Computed values

With r2SCAN on r2SCAN+rVV10 geometries, we obtain for a surface Si atom (bonded to 3 Si, and to Mg of the adsorbate; 0.1 Å below the adsorbate-free surface's top heavy atom; one of 2 alike) beside the adsorbed product of the step MgCp2 → Mg(C5H5)* + C5H5* on clean Si(100)-p(2×2) with buckled dimers (surface coverage 0.85 nm⁻²) (remark: the product may have lower forms) a Bader charge of Si (ground state) of -0.14 e and a Bader charge of Si (with the core hole, counting its charge) of -1.31 e.